Ag3In(AsO4)2 [C2/m, monoclinic] by DFT (r2SCAN) => bulk modulus K 98 GPa
NiCuSb2 [P-3m1, trigonal] by DFT (r2SCAN) => bulk modulus K 102 GPa
Ti2Ta2C3 [C2/m, monoclinic] by DFT (r2SCAN) => bulk modulus K 233 GPa
Ho3Ag3Ga8 [Immm, orthorhombic] by DFT (r2SCAN) => bulk modulus K 91 GPa